Calculated properties

1. monoclinic Pt3Ge2Si2 in C2/m: r2SCAN nearest neighbours (Ge–Ge) 2.41 Å, nearest neighbours (Pt–Si) 2.42 Å
2. tetragonal LaZrIn2 in P4/mmm: r2SCAN nearest neighbours (Zr–In) 3.14 Å, nearest neighbours (La–La) 3.34 Å
3. tetragonal RhPdPtCu in P4mm: r2SCAN nearest neighbours (Pd–Cu) 2.63 Å, nearest neighbours (Pt–Cu) 2.64 Å, nearest neighbours (Rh–Pt) 2.74 Å
4. hexagonal HoNiIn in P-62m: r2SCAN nearest neighbours (Ni–In) 2.65 Å, nearest neighbours (Ho–Ni) 2.91 Å